First-principles data

compound  space group  theory  theoretical energy gap [eV]  expt.
triclinic CrV4O6  P1  HSE06  1.6  -
rhombohedral LiAlS2  R-3m  HSE06  3.5  -
cubic CsSbXeCl6  F-43m  r2SCAN  2.5  -
TlBr  I41/a  HSE06  3.2  TlBr (cubic, Pm-3m): band gap 2.68 eV (298 K)
trigonal Cs2Al2Sb2O7  P-3m1  HSE06  4.7  -
Li3NbS4  I-42m  HSE06  3.4  -
orthorhombic BaTiSeS2  C2221  HSE06  0.5  -
AlTeBr  P21/c  HSE06  3.6  -
Cu3ScSe3  P-31m  HSE06  1.7  -
monoclinic Sr2Cr(BO3)2  C2/m  r2SCAN+rVV10  2.2  -
rhombohedral KYO2  R-3m  r2SCAN  4.5  -
orthorhombic Bi2S3  Pnma  DD-r2SCANH with spin-orbit coupling  1.2  band gap 1.3 eV (orthorhombic)